DFT results

Ho2C2Te [No. 12], temperature: 300, grain: 1; r²SCAN; share of the heat-carrying phonons' scattering that is by four-phonon collisions at 300 K by the Boltzmann equation in r2SCAN: 13.9 %; free path beyond which half of the heat is carried at 300 K by the Boltzmann equation in r2SCAN: 22.2 nm
Sc4GeTe4 [No. 76], temperature: 300; r2SCAN+rVV10; share of the heat-carrying phonons' scattering that is by four-phonon collisions at 300 K by the Boltzmann equation in r2SCAN: 3.4 %; free path beyond which half of the heat is carried at 300 K by the Boltzmann equation in r2SCAN: 92.1 nm
Al2Ti4CO [No. 51], temperature: 300, grain: 20; r²SCAN; share of the heat-carrying phonons' scattering that is by four-phonon collisions at 300 K by the Boltzmann equation in r2SCAN: 7.7 %; free path beyond which half of the heat is carried at 300 K by the Boltzmann equation in r2SCAN: 46.1 nm
MnMg3Te4 [No. 164], temperature: 300, grain: 50; r²SCAN; share of the heat-carrying phonons' scattering that is by four-phonon collisions at 300 K by the Boltzmann equation in r2SCAN: 10.5 %; free path beyond which half of the heat is carried at 300 K by the Boltzmann equation in r2SCAN: 8.7 nm; share of the lattice thermal conductivity in r2SCAN at 300 K that is left in grains of 50 nm: 75.8 %
Si2Se [No. 63], temperature: 300, grain: 1; r2SCAN+rVV10; share of the heat-carrying phonons' scattering that is by four-phonon collisions at 300 K by the Boltzmann equation in r2SCAN: 13.1 %; free path beyond which half of the heat is carried at 300 K by the Boltzmann equation in r2SCAN: 51.3 nm
Ta2NiMg2O8 [No. 12], temperature: 300, grain: 50; r²SCAN; share of the heat-carrying phonons' scattering that is by four-phonon collisions at 300 K by the Boltzmann equation in r2SCAN: 9.9 %; free path beyond which half of the heat is carried at 300 K by the Boltzmann equation in r2SCAN: 38.7 nm; share of the lattice thermal conductivity in r2SCAN at 300 K that is left in grains of 50 nm: 52.6 %
Ag2HgSnTe4 [I-4], temperature: 300; r2SCAN+rVV10; share of the heat-carrying phonons' scattering that is by four-phonon collisions at 300 K by the Boltzmann equation in r2SCAN: 36.6 %; free path beyond which half of the heat is carried at 300 K by the Boltzmann equation in r2SCAN: 17.7 nm
La3Ge2Cl [No. 12], temperature: 300; r²SCAN; share of the heat-carrying phonons' scattering that is by four-phonon collisions at 300 K by the Boltzmann equation in r2SCAN: 10.6 %; free path beyond which half of the heat is carried at 300 K by the Boltzmann equation in r2SCAN: 25.3 nm
Sc2InO [P63/mmc], temperature: 300; r²SCAN; share of the heat-carrying phonons' scattering that is by four-phonon collisions at 300 K by the Boltzmann equation in r2SCAN: 10.0 %; free path beyond which half of the heat is carried at 300 K by the Boltzmann equation in r2SCAN: 22.4 nm
chalcopyrite CdSnAs2 [I-42d], temperature: 300; r²SCAN; share of the heat-carrying phonons' scattering that is by four-phonon collisions at 300 K by the Boltzmann equation in r2SCAN: 19.5 %; free path beyond which half of the heat is carried at 300 K by the Boltzmann equation in r2SCAN: 242.3 nm
sodalite-type Al6Sr4O12Te; r²SCAN; share of the heat-carrying phonons' scattering that is by four-phonon collisions at 300 K by the Boltzmann equation in r2SCAN: 12.5 %